Computed values

RaGa2GeSe6 (P1) was studied in r²SCAN+rVV10, where its selenium 4p occupation number per atom equals 4.6 and its centre of gravity of the occupied Se 4p states with respect to the top of the valence band equals -2.05 eV.
hexagonal KMo3S3 (P63/m, No. 176) was studied in r2SCAN meta-GGA, where its potassium 3p occupation number per atom equals 6.0, its E_F-referenced center of mass of the occupied K 3p partial DOS equals -15.18 eV, its molybdenum 4d occupation number per atom equals 5.1, its E_F-referenced center of mass of the occupied Mo 4d partial DOS equals -3.41 eV, its sulfur 3p occupation number per atom equals 4.7 and its E_F-referenced center of mass of the occupied S 3p partial DOS equals -4.47 eV.